amorphous indium gallium oxide with an atomic In:Ga ratio of 1:2, Ga atom (with a share of the trapped electrons; neighbours O at 1.87, 1.97 and 1.99 Å; nearest metal Ga at 2.67 Å; 1.71 Å from the defect) at an O vacancy (charge 0; the missing O was bonded to 3 Ga; nearest metals Ga at 1.6 Å, Ga at 1.7 Å, Ga at 2.3 Å, Ga at 2.9 Å and Ga at 3.1 Å) by LAK on r2SCAN geometries (remark: such values missed their lab check; a learned potential made the glass) -> C_Q(⁷¹Ga) -28.1 MHz, electric-field-gradient (EFG) asymmetry η 0.47
Ir atom dissolved interstitially in amorphous Na2Si2O5, charge state 0, averaged over cells by DD-PBE0 on r2SCAN geometries (remark: not checked against measurements; a learned potential made the glass) -> energy barrier to migrate 10 Å from the most stable site 2.57 eV
α-quartz germanium dioxide [P3_121], substitutional Al on the Ge site (Al_Ge), spin state with total moment 1 μB for defect charge 0 and 0 μB for defect charge -1 by HISS (remark: such values missed their lab check) -> structural relaxation energy of the q = 0 state from the atomic positions of the q = -1 state 1.26 eV, dimensionless Huang–Rhys coupling constant S for the defect relaxing in charge state 0 from its charge -1 geometry 33, ħω_eff, charge state q = 0, along the 0/-1 configuration coordinate 33 meV, structural relaxation energy of the q = -1 state from the atomic positions of the q = 0 state 1.64 eV, dimensionless Huang–Rhys coupling constant S for the defect relaxing in charge state -1 from its charge 0 geometry 35, ħω_eff, charge state q = -1, along the 0/-1 configuration coordinate 42 meV
α-alumina, F–Ge defect pair (F_O–Ge_Al), charge +1, spin 1/2, about C1 symmetry, nucleus: O with 3 Al at 1.85 to 1.99 Å and 1 Ge at 1.89 Å, 1.89 Å from the atom with the most spin by DD-PBE0 on HSE06 geometries (remark: this charge is never the stable one) -> ¹⁷O isotropic hyperfine coupling constant -97.5 MHz, electron–nuclear dipolar coupling constant T for ¹⁷O (A∥ = A_iso + 2T) -19.0 MHz, e²qQ/h for ¹⁷O 3.30 MHz, Voronoi spin population of the atom 0.110 electrons
alpha-cristobalite SiO2 (101) surface bearing 4.9 F per square nanometre, ligand transfer F* + CH3OH → OCH3* + HF, which hands OCH3 to a top Si atom (originally bonded to 3 O and 1 F), surface unit cell of 1.63 nm² by ωB97M-V//r2SCAN+rVV10 with a CCSD(T) cluster correction (remark: r2SCAN+rVV10 missed its lab check on barriers) -> activation barrier relative to the adsorbed state 1.35 eV, transition-state energy relative to the separated reactants 0.92 eV, reverse activation barrier relative to the adsorbed products 0.97 eV, overall activation energy with desorption included, taken as the largest climb from any state to a later one 1.35 eV
the reaction CH3CH2OH* → CH3CHOH* + H* on Mo(110) precovered with 1.7 PhEt per nm², 1.75 nm² cell, PhEt: ethylbenzene by r2SCAN+rVV10//rev-vdW-DF2 (remark: the same calculation in rev-vdW-DF2 missed its lab check on clean surfaces' barriers; the search may have missed a lower arrangement of the layer; any barrier to entering the layer is left out) -> E_TS relative to the gas-phase reactant -0.17 eV
GeSe2 in the amorphous state, reaction Se-Se + H2 → Se-H + H-Se of one molecule with one Se-Se bond, typical single bond, r = 2.35 Å, attacked Se (1 Se, 1 Ge), leaving Se (1 Se, 1 Ge, 94° to the bond) by PBE0-D3(BJ) on r2SCAN+rVV10 geometries (remark: the same calculation in r2SCAN+rVV10 missed its lab check on reaction energies; a learned potential made the glass) -> overall reaction energy from the free gas molecule and guest-free glass to the product (negative if downhill) -0.20 eV
SiO2 on Si(001) (model 3), added S atom (bonded to 1 H at 1.34 Å and 1 Si at 2.15 Å with an angle of 92°; 0.5 Å into the amorphous SiO2 from the interface) at a Si dangling bond (backed by three Si, a centre of the Pb family) with added SH (charge 0; 0.3 Å into the amorphous SiO2 from the interface) in a stack by r2SCAN ΔSCF on HSE06 geometries (remark: atoms' shifts narrowly missed their lab check; one small model of the interface) -> S 2p3/2 BE (vs. Si VBM, calibrated to one measured peak) 162.14 eV
Hf(CH3O)(NH2)3 + NH3 → Hf(NH2)4 + CH3OH protolysis transition state in the gas phase, singlet reaction channel by ωB97X-D3(BJ) -> r_H–O (forming bond) 1.13 Å, Mayer bond order of the forming H-O bond 0.56
monoclinic zirconia [P2_1/c], Ge–Ge defect pair (Ge_Zr–Ge_Zr), charge +1, spin 1/2, about Ci symmetry, nucleus: O with 3 Zr at 2.09 to 2.19 Å, 2.5 Å from the atom with the most spin, mean of 2 alike by hybrid DFT (HSE06) -> net p-electron spin within the atom's projector augmented-wave sphere 0.013 electrons
amorphous indium zinc oxide with an atomic In:Zn ratio of 1:2, O atom (bonded to 4 In; 3.79 Å from the defect) at interstitial H (charge +1; as a hydroxyl; nearest metals Zn at 2.2 Å, In at 2.5 Å, In at 2.7 Å, Zn at 2.8 Å and Zn at 2.9 Å) by DFT (r2SCAN) (remark: not checked against measurements; a learned potential made the glass; without the cell's charged background, about 0.2 eV higher per unit of positive charge; with the core hole its sign may differ) -> initial-state O 1s binding energy relative to the average for oxygen in the defect-free film 0.54 eV, initial-state O 1s core-level binding energy shift relative to the same atom in the defect-free structure 0.35 eV
rhombohedral barium titanate [R3m], substitutional Ni on the Ba site (Ni_Ba) by DFT (r2SCAN) (remark: this charge state isn't settled) -> d_NN(Ni–O) at q = 0 1.95 Å, Ni dopant offset from the lattice site at q = 0 1.20 Å
(2×1)-reconstructed Si(100) surface with each dimer atom capped by a single H, band of the Si-H stretch of SiH bonded to three Si (the higher in wavenumber of 2 such; one mode per cell) at the reacting site after the step Si-H* + Hf(MeCp)2Me(OMe) → Si-Hf(MeCp)2(OMe)* + CH4, 1.2 nm² supercell by DFT (PBEsol) (remark: the product may have lower forms) -> average bond length for the stretching mode 1.501 Å
Si-terminated C49-TiSi2(021) surface with one Si atom 5.1 Å below it replaced by H, axes a < c < b, H sits at the side of the vacancy, whose formation is included by r2SCAN+rVV10 on rescaled rev-vdW-DF2 geometries (remark: the same calculation in rev-vdW-DF2 missed its lab check on pure metals; the real surface would probably be partly covered by its own adatoms) -> E_f(H_Si) with μ_H = ½ E(H2, g) and μ_Si from bulk Si 1.88 eV
adsorbed SiCl4 on Si-terminated Mo3Si(110) carrying 8.9 pre-adsorbed C per nm², 1.35 nm² surface supercell by r2SCAN+rVV10//rev-vdW-DF2 (remark: the same calculation in rev-vdW-DF2 missed its lab check on clean surfaces; the surface itself rearranges; may include a further rebuilding of the surface) -> chemisorption or physisorption energy (negative if bound) -0.49 eV, change in adsorption energy relative to the clean surface (positive = weaker binding) -0.02 eV
tetragonal Ru2Al3 [I4/mmm], Os2Al3 structure, sheared on the (001) plane in the [010] direction, all other stresses zero by DFT (r2SCAN) -> strain perpendicular to the slip plane at a shear strain of 21% 0.3 %, strain perpendicular to the slip plane at a shear strain of 22.9% 0.3 %, strain perpendicular to the slip plane at a shear strain of 24.5% 0.4 %, strain perpendicular to the slip plane at a shear strain of 26.2% 0.5 %, strain perpendicular to the slip plane at a shear strain of 28% 0.9 %